DFT results

Compound; Space group; Functional; Remark; Formation enthalpy [eV per atom]
Al₄TeSe₂S; P3m1; SevenNet-l3i5+D3(BJ) (machine-learned potential); -; -0.59
HfTi₃VN₅; Cm; LAK; doubtful: it includes the strain energy of another functional's geometry; -1.67
Mg₃Cu₅; C222; PET-MAD-S 1.6 (machine-learned potential); -; -0.01
HfTiSiGe; Pm; TPSS; -; -0.53